Simulation summary

Crystal & Symmetry & System & Method & Remark & Result & expt. \\
\hline
monoclinic hafnium dioxide & P2$_1$/c, No. 14 & Rh incorporated on the Hf sublattice, charge 0, spin 1/2, about C1 symmetry, nucleus: O with 3 Hf at 2.08 to 2.13 Å, 2.67 Å from the atom with the most spin & hybrid DFT (HSE06) & - & isotropic ¹⁷O HFCC -19.5 MHz; A$_{dip}$(¹⁷O) (A∥ = A$_{iso}$ + 2A_dip) -10.4 MHz; oxygen-17 quadrupole coupling constant (QCC) 1.06 MHz; nuclear quadrupole coupling asymmetry η 0.59; local spin population from Voronoi analysis 0.062 electrons; s contribution to the site's PAW-sphere spin magnetisation 0.003 electrons & - \\
alpha-quartz silicon dioxide & - & B–Ge complex (B$_{\mathrm{Si}}$–Ge$_{\mathrm{Si}}$), spin-polarized, total moment 2 μB at charge state +1 and 1 μB at charge state 0, not the lowest-energy structure but a metastable one at charge state 0 & HISS & one vibration describes it poorly; such values missed their lab check & effective harmonic phonon energy of the q = +1 potential energy curve in the +1/0 configuration coordinate diagram 77 meV; Huang–Rhys factor for lattice relaxation after the charge-state change +1 → 0, evaluated in charge state 0 54; effective harmonic phonon energy of the q = 0 potential energy curve in the +1/0 configuration coordinate diagram 36 meV; free-to-bound emission linewidth at 0 K (electron capture in charge state +1) 0.58 eV & - \\
Ti2AlN & P63/mmc & MAX-phase structure, in shear on (0001) along [2-1-10], other stresses relaxed & DFT (r2SCAN) & - & shear modulus G at small strain 139 GPa & - \\
HZO & Pc, No. 7 & Ta–H complex (Ta$_{\mathrm{Hf}}$–H$_{\mathrm{i}}$), spin-polarized, total moment 1 μB at charge state -1 and 0 μB at charge state -2, not the lowest-energy structure but a metastable one at charge state -2 & HISS + one-dimensional multiphonon theory with HSE06 coupling & a lower electronic state was found; such values missed their lab check badly, and real capture can be far faster & electron capture cross section by direct multiphonon emission at 300 K for the defect in charge state -1 1.1e-18 cm² & - \\
silicon carbide & F$\bar{4}$3m, No. 216 & under equibiaxial tensile strain in the (111) plane, relaxed along the normal & DFT-PBEsol & - & average in-plane true stress at 0.8% biaxial strain 4.60 GPa; average in-plane true stress at 2% biaxial strain 10.9 GPa; average in-plane true stress at 4% biaxial strain 19.9 GPa; average in-plane true stress at 6% biaxial strain 27.3 GPa; average in-plane true stress at 8% biaxial strain 33.3 GPa; average in-plane true stress at 10% biaxial strain 37.9 GPa & - \\
niobium disilicide & P6$_2$22, No. 180 & B incorporated on the Si sublattice & DFT (r2SCAN) & not checked against measurements & formation energy above that of the most favorable B site, at the Si-rich extreme where the formation energy of a native defect falls to zero 2.24 eV & - \\
aqueous conversion of [In(C2H3O2)3(H2O)3] (octahedral, singlet, ligand bound by 3 carboxyl O) to [In(C2H3O2)3(H2O)] (capped trigonal prismatic, singlet, ligand bound by 6 carboxyl O) & - & balanced by liquid water; ligand, in any protonation state: acetate & r2SCAN-D4/SMD//B3LYP-D4 with no outer waters & not checked against measurements & ΔG⦵ at 25 °C -6.1 kJ/mol & - \\
the reaction SiH3N(CH3)2* → SiH2N(CH3)2* + H* on Si-terminated C54-TiSi2(111) precovered with 3.9 (Cp) per nm² & - & 1.82 nm² cell & optB88-vdW//rev-vdW-DF2 & the same calculation in rev-vdW-DF2 missed its lab check on clean surfaces' barriers; the layer has a lower arrangement that the search missed; getting through the layer probably has a higher barrier; it binds differently on the clean surface; the clean surface's cell may differ in width & change in transition-state energy from the clean surface, with both energies relative to the gas 1.13 eV & - \\
Sn(NMe2)4 adsorbed on Ge(100)-(2×1), with one H on each dimer atom & - & undissociated, 0.78 molecules/nm² & RPBE-D3//r2SCAN+rVV10 & not checked against measurements; at best metastable, as a reacted form is lower in r2SCAN+rVV10 & energy of adsorption, negative when adsorption is favorable -0.63 eV & - \\
amorphous SiOCN with 11% H and one added Ir atom & - & charge state 0, averaged over the lowest-energy site in each cell & r2SCAN+rVV10 on r2SCAN geometries & not checked against measurements; the glass is a bond-switching model & E$_{sol}$ (ref. bulk Ir) 2.71 eV; solution energy with a gas-phase Ir atom as reference -4.87 eV & - \\
bare Au(111) following chlorine adsorption, 3.4 × 10¹⁴ cm⁻² Cl added & - & removal of one surface atom as Au(g), 0.87 nm^2 surface supercell & RPBE//r2SCAN+rVV10 & not checked against measurements; an upper bound & E$_{rem}$, lowest value among the sites found, any ligands sourced from the surface 2.32 eV & - \\
Al$_2$O$_3$ on the cation-terminated In$_{0.5}$Ga$_{0.5}$As(001) surface & - & O atom (bonded to 3 Al at 1.77 to 1.80 Å; 2.3 Å from the defect's centre; 2.7 Å into the amorphous Al2O3 from the interface) at an O vacancy (charge 0; 1.7 Å into the amorphous Al2O3 from the interface) in a stack & r2SCAN ΔSCF on HSE06 geometries & atoms' shifts narrowly missed their lab check; one small model of the interface; the alloy is an ordered stand-in; includes a wider rearrangement of the stack; its carriers may lie in a trap of the stack's own & core-level shift (CLS) of O 1s from its mean binding energy inside the pristine (defect-free) amorphous Al$_2$O$_3$ 0.86 eV & - \\
H(ads) on the Al-terminated (100) face of NiAl & - & hydrogen coverage of 1.5 nm⁻², most stable position & rev-vdW-DF2 & - & height of H relative to the top atomic plane of the clean surface 1.82 Å; nearest H–Al separation 1.61 Å; net Bader charge of H -0.71 e & - \\
amorphous multicomponent oxide with In, Ga and Zn cations in a mole ratio of 2:3:1 & - & In atom (bonded to 6 O at 2.11 to 2.40 Å), non-defective cell, melt-quench realization 6 & HSE06 on r2SCAN geometries & such values missed their lab check, which had only other elements; a learned potential made the glass & nuclear quadrupole interaction constant C_Q(¹¹⁵In) 67 MHz & - \\
vacuum-separated ZrO$_2$ (211) slab containing 5 cation planes and constructed from the antipolar orthorhombic structure (space group Pbca) & - & 3 adsorbed HF per face per 91 Å² surface unit cell, indices based on a 10.1 × 5.3 × 5.1 Å unit cell & r2SCAN+rVV10 & not checked against measurements; sensitive to the arrangement of H; the k-mesh can miss a band edge & EA (bulk band edge, mean of both faces) 2.83 eV & - \\
polar-oriented GaN with Si$_3$N$_4$ overlayers & - & Ga atom (bonded to 3 N at 1.96 to 2.09 Å and 1 Ga at 2.65 Å; 1.8 Å from the defect's centre; 6.2 Å into the GaN from the interface at the Ga face (0001) of GaN) at an N vacancy (charge -1; 6.0 Å into the GaN from the interface at the N face (000-1) of GaN) in a stack & r2SCAN ΔSCF on HSE06 geometries & atoms' shifts narrowly missed their lab check; one small model of the interface & Ga 2p core-level shift (CLS) from the mean binding energy inside the GaN in the absence of the defect -0.80 eV & - \\
interstitial-type O defect near the boundary of non-crystalline HfO$_2$ on non-crystalline InGa$_3$Zn$_2$O$_8$ & - & 0.1 Å from interface 2 inside amorphous HfO$_2$, coordinated by 1 Hf + 2 O in the +2 charge state and by 2 Hf + 1 In in the -2 state & hybrid DFT (HSE06) & one site in one model; this method missed its lab check & A$_{iso}$(17O) of the atom with the highest spin population, q = +1 -49.4 MHz & - \\
Y$_2$O$_3$ with an amorphous structure & - & reaction Y-O + H2 → Y-H + H-O of one molecule with one Y-O bond, a 2.28-Å bond chosen so that the product is low in energy, with 6 O on the attacked Y and 4 Y on the leaving O at 89°, 100° and 134° to the bond & r2SCAN+rVV10 & a learned potential made the glass & ZPE(pre-reaction complex) − ZPE(free molecule) − ZPE(empty glass) 0.17 eV & - \\
amorphous multicomponent oxide with In, Ga and Zn cations in a mole ratio of 3:1:1 & - & O atom (bonded to 2 In and 1 Ga; 3.90 Å from the defect) at an O vacancy (charge +2; the missing O was bonded to 2 In and 2 Zn; nearest metals Zn at 2.2 Å, In at 2.5 Å, Zn at 2.6 Å, In at 2.7 Å and Zn at 3.6 Å) & DFT (r2SCAN) & not checked against measurements; a learned potential made the glass; without the cell's charged background, about 0.2 eV higher per unit of positive charge; with the core hole its sign may differ & initial-state O 1s core-level binding energy shift relative to the O average in the defect-free film 0.39 eV; defect-induced initial-state shift in the O 1s binding energy of the same atom 0.01 eV & - \\
HfSiO4 & I41/amd & Al on Si's site next to a vacancy of O, in its lowest form at each charge & hybrid DFT (HSE06) & the supercell may bias an open shell's anisotropy; not checked against measurements & lowest eigenvalue of the elastic dipole tensor in charge state 0 (positive for lattice expansion) 0.2 eV; intermediate eigenvalue of the elastic dipole tensor in charge state 0 (positive for lattice expansion) 0.7 eV; maximum eigenvalue of the elastic dipole tensor P$_{ij}$ for q = 0 (positive = expansive) 7.4 eV & - \\
single Na adatom on clean Si(100)-p(2×2) with buckled dimers & - & - & transition-state theory on rev-vdW-DF2 with r2SCAN+rVV10's prefactor & the same calculation in r2SCAN+rVV10 missed its lab check on barriers; the search for paths was incomplete; probably depends on the cell's size; the prefactor is assumed, and may be tenfold off & per-path rate constant for hopping in the lowest-barrier direction at 25 °C 1.5e+09 s⁻¹; per-path rate constant for hopping in the lowest-barrier direction at 100 °C 5.7e+09 s⁻¹; per-path rate constant for hopping in the lowest-barrier direction at 250 °C 2.7e+10 s⁻¹ & - \\
β-gallia & - & Zn–Zr complex (Zn$_{\mathrm{Ga}}$–Zr$_{\mathrm{Ga}}$), S = 1/2 center of charge +1 and roughly C1 symmetry, on one Ga site coordinated by 4 O at 1.84 Å on average and another by 6 O at 2.00 Å on average & hybrid DFT (HSE06) & - & total gallium spin population -0.02 electrons; total oxygen spin population 1.02 electrons; total zinc spin population 0.00 electrons; total zirconium spin population 0.00 electrons & - \\
PtSi & Pnma & (001) surface, MnP-type structure, axes b < a < c, 17.9 Å slab, cut between atomic planes 0.98 Å apart, with Si outermost on both sides, reconstructed in a cell of 5.61 × 7.22 Å & DFT (r2SCAN) & in r2SCAN the structure is unstable, or nearly so, even before it's strained & WF 5.00 eV & PtSi (Pnma): work function = 4.97 eV \\
CHOH adsorbed on Ru(10-15) precovered with 1.8 acac per nm² & - & 1.69 nm² cell, acac: acetylacetonate & r2SCAN+rVV10//rev-vdW-DF2 & the same calculation in rev-vdW-DF2 missed its lab check on clean surfaces & energy of formation from CH$_4$(g), H$_2$O(g) and H$_2$(g) 0.82 eV & - \\